Simulation summary

Ba3Ru2O7 [I4/mmm] | r2SCAN meta-GGA | minimum directional plasma frequency: 0.18 eV | maximum directional plasma frequency ωp,max: 3.34 eV | plasma frequency along the a axis: 3.34 eV | ωp,b: 3.34 eV | plasma frequency for light polarized along c: 0.18 eV | rms Fermi velocity: 5.00 10⁵ m/s
Li₃RhAl₄ [I4/mmm] | r2SCAN meta-GGA | minimum directional plasma frequency: 3.98 eV | maximum directional plasma frequency ωp,max: 5.71 eV | plasma frequency along the a axis: 5.71 eV | ωp,b: 5.71 eV | plasma frequency for light polarized along c: 3.98 eV | rms Fermi velocity: 7.65 10⁵ m/s